compound	space group	system	method	result
BeBr2	Ibam	-	r2SCAN+rVV10	total magnetic moment per atom 0.0 μB/atom
NaPt3B2	P6/mmm	-	r2SCAN	heat of formation -0.4 eV atom⁻¹
YScSe2	P63/mmc	-	r2SCAN	bandwidth of hyperbolic dispersion 0.00 eV; metric chroma (C*) 2; L* 56; color coordinate a* 1; yellowness (b*) -1; lowest plasma energy ħω_p over all polarisations 3.06 eV
Ba2ZrTiS6	P21	no spin	r2SCAN+rVV10	mass per unit volume 4.24 g/cc; cohesive energy 5.43 eV atom⁻¹
YbNiH2	P4/mmm	-	r2SCAN	calculated E_gap 0.0 eV
CaTaP2	P63/mmc	-	PBE	total magnetic moment per atom 0.0 μB/atom
TaI3F6	P1	-	r2SCAN+rVV10	mass per unit volume 4.68 g/cc; decomposition energy ΔE_d (compound minus competing phases) 26 meV per atom; cohesive energy 4.08 eV atom⁻¹
MoRh2B2	P31	-	r2SCAN	volume per atom 11 A^3/atom